formula & case & functional & average Ni–Ni bond distance to the substrate before the kick [Å] & mean length of its Ni–Al bonds with the surface prior to the kick [Å] & atoms-in-molecules (AIM) charge on the kicked Ni before the impulse [e] & average QTAIM charge of the Al atoms directly bonded to it before the impulse [e] & average QTAIM charge of the Ni atoms directly bonded to it before the impulse [e] \\
\hline
bare NiAl(110) slab & recoil ejection of Ni from the surface, 0 K, 0.92 nm² cell, Ni kicked outward along the normal, 4 Ni-Ni and 6 Ni-Al bonds to the surface, 0.17 Å below the topmost atom & r2SCAN & 2.83 & 2.45 & -1.71 & 1.60 & -1.70 \\